DFT results

* sapphire (Al2O3), P incorporated on the Al sublattice, charge +1, spin 1/2, about C3 symmetry, nucleus: Al with 6 O at 1.84 to 1.96 Å, 3.17 Å from the atom with the most spin, mean of 3 alike: DD-PBE0 on HSE06 geometries (remark: this charge is never the stable one; the isotropic part lacks core polarization) ²⁷Al isotropic hyperfine coupling constant 3.20 MHz, ²⁷Al anisotropic hyperfine constant b (A∥ = a + 2b) 0.58 MHz